DFT results

We ran r2SCAN+rVV10 on ordered Hg₀.₅Zn₀.₅Te [Pmn2₁, orthorhombic] (300 K) and found that its median MFP of heat-carrying phonons is 10 nm, its median group speed of heat-conducting phonon modes is 1.4 km/s and its median phonon scattering time for heat-carrying modes is 6.6 ps.
When BaSr2Mn2Si4O14 [C2] (at 600 K) is calculated with r2SCAN+U, the median MFP of heat-carrying phonons is 16 nm, the median group speed of heat-conducting phonon modes is 3.1 km/s and the median phonon scattering time for heat-carrying modes is 4.3 ps.
We ran r2SCAN meta-GGA on cubic La₂O₃ [Ia3̄, cubic] (300 K) and found that its median MFP of heat-carrying phonons is 98 nm, its median group speed of heat-conducting phonon modes is 2.5 km/s and its median phonon scattering time for heat-carrying modes is 29 ps.
When ordered AlSb₀.₅As₀.₅ [I4̄2d, tetragonal] (300 K) is calculated with r2SCAN+rVV10, the median MFP of heat-carrying phonons is 410 nm, the median group speed of heat-conducting phonon modes is 2.6 km/s and the median phonon scattering time for heat-carrying modes is 140 ps.